Mo solute occupying a host-atom site in the Σ5 (310)/[001] symmetric tilt GB of fcc Cu, molybdenum at an areal density of one atom per 0.20 nm² of interface, tensile loading normal to the interface at 0 K, no transverse strain allowed, 40-site bicrystal with a minimum width of 3.6 Å and interfaces 12 Å apart by DFT (PBEsol) (remark: not checked against measurements; usually a few % past an instability) → peak normal stress σ_max in an ab initio tensile test 23.4 GPa